Crystal, Space group, Case, Theory, Remark, Result
cubic Sc4Pd3PtSb4, "P-43m, No. 215", -, DFT-HSE06, doubtful: it includes the strain energy of another functional's geometry, enthalpy of mixing ΔH_mix from the F-43m end members ScPdSb and ScPtSb 1.672 meV atom⁻¹
monoclinic ordered W0.5Mo0.5Si2, "P21/m, No. 11", "(010) slab, t_film = 9.0 Å", rSCAN, -, electron work function 4.34 eV
Cu3Au-type VIr3, -, "neutral point defect Ir_V, supercell size: 32 atoms", r2SCAN+rVV10, -, mean density of states in a window of roughly ±0.4 eV centred on EF 0.664 states/eV per atom
alpha-TiCl3, -, "neutral point defect Ti_i, supercell size: 32 atoms", PBE+D3(BJ), -, maximum atomic displacement in the host lattice 0.298 angstrom
orthorhombic SnGeSi, "Ima2, No. 46", "(100) slab, slab thickness 6.2 Å, H-passivated", DFT-PBEsol, -, nucleus-to-nucleus film thickness excluding hydrogen atoms 4.303 angstrom; minimum interatomic distance excluding H atoms 2.344 angstrom
monoclinic Ti3TaNb2C6, "P2/m, No. 10", -, DFT-r2SCAN, -, mean interatomic distance between tantalum and its 6 nearest neighbouring atoms 2.213 angstrom; mean interatomic distance between niobium and its 6 nearest neighbouring atoms 2.216 angstrom
Ca2NCl, P-3m1, "(11-20) surface, 7.2 Å film", DFT-PBEsol, -, E_vac − E_CBM 0.80 eV
tetragonal Ba2HfO4, "I4/mmm, No. 139", "neutral point defect Ba_i, 35-site supercell, all Δμ = 0 relative to the elemental phases", DFT-PBE, doubtful, defect formation energy 5.79 eV
tetradymite-type Sb2SeTe2, -, "sheet, 1L", r2SCAN+D3(BJ), -, ionization potential 5.01 eV
NbSiAs, -, "(100) film, slab thickness of about 10 Å", DFT-r2SCAN, -, theoretical Eg 0.00 eV
L10 NiCu, "P4/mmm, No. 123", "(110) slab, t_film = 3.5 Å", DFT-PBEsol, -, surface energy σ 2.22 J m⁻²
monoclinic NaLaCd4P4, "P2/m, No. 10", -, DFT-PBEsol, -, harmonic mean of the directional hole effective masses 0.209 m₀